Calculated properties

compound & space group & system & theory & remark & result & measured \\
\hline
CaZnOS & P63mc & - & PBEsol & - & cell parameter a 3.731 Å; c-axis length 11.27 Å; density 3.752 g/cc; mean nearest-neighbour (NN) spacing 2.103 Å & a = 3.755 Å (hexagonal), density = 3.66 g/cm³ (hexagonal, calculated from lattice parameters) \\
Cu$_{3}$Al$_{5}$ & C2/m & at 8 GPa & r2SCAN & - & mean density of states in a window of roughly ±0.2 eV centred on E$_{F}$ 0.303 states/eV per atom & - \\
Ti3MoGa2 & Cmmm & - & r2SCAN-L & - & formation energy from the elements -0.45 eV/atom & - \\
Mn$_{6}$WFe & Amm2 & - & BEEF-vdW & doubtful & magnetization M 0.83 μB/atom & - \\
FeRh$_{2}$Al & P4/mmm & - & WC & - & magnetization M 1.04 μB/atom & - \\
Co$_{6}$RhNi & Pmm2 & - & PBEsol+DMFT & - & largest long-lived d-shell local moment in the paramagnetic state 0.852 μ_B; largest instantaneous d-electron local moment 1.648 μ_B; quasiparticle mass enhancement factor m*/m$_{b}$ 2.159 & - \\
TaPd$_{8}$ & I4/mmm & - & SCAN & doubtful: it includes the strain energy of another functional's geometry & formation energy from the elements -0.34 eV/atom & - \\
NbPb$_{2}$S$_{5}$Se & P3m1 & - & PBEsol+DMFT & - & largest long-lived d-shell local moment in the paramagnetic state 0.298 μ_B; largest instantaneous d-electron local moment 1.711 μ_B; quasiparticle mass enhancement factor m*/m$_{b}$ 1.202 & - \\
Cr$_{2}$Os & Fd$\bar{3}$m & - & LDA & - & calculated bandgap 0.00 eV & - \\
Fe$_{7}$Ga & I4/mmm & on the lattice of Fe7Sn & r2SCAN & - & mean nearest-neighbour (NN) spacing 2.534 Å; ⟨d⟩ from the Ga site to its 14 NNs 2.730 Å & - \\
Ti$_{4}$CoCu$_{8}$Al$_{3}$ & P4/mmm & -1.6% biaxial strain in the (001) plane & HISS & doubtful: the cells may be in different spin or electronic states, so their differences needn't come from the stated change & mean density of states in a window of roughly ±0.4 eV centred on E$_{F}$ 0.358 states/eV per atom; degree of spin polarisation around E$_{F}$ 5.22 %; largest single-site spin moment (m$_{max}$) 2.331 μ_B & - \\
CdMn$_{3}$Se$_{2}$Te$_{2}$ & R3m & at 1 GPa & PBEsol & not the ground state & mean density of states in a window of roughly ±0.2 eV centred on E$_{F}$ 0.403 states/eV per atom; degree of spin polarisation around E$_{F}$ -53.61 %; largest single-site spin moment (m$_{max}$) 4.319 μ_B & - \\